DFT results

Task: estimate the MS1 result for GaAl3As3Bi (Pmm2) (remark: doubtful).
Answer: directionally averaged hole effective mass (harmonic mean) 0.161 mₑ

Q: What does r2SCAN meta-GGA give for TlSnGaF<sub>6</sub> (P3, no. 143)?
A: The theoretical band-gap energy is 4.7 eV.

Task: estimate the TM result for Sb<sub>2</sub>S<sub>2</sub>Te (R-3m, no. 166) (remark: doubtful: it includes the strain energy of another functional's geometry).
Answer: formation energy -0.2 eV/atom

Q: What does r2SCAN meta-GGA give for YTaO<sub>4</sub> (C2/m, no. 12) (remark: doubtful: two programs disagree under PBEsol)?
A: The directionally averaged hole effective mass (harmonic mean) is 8.872 mₑ.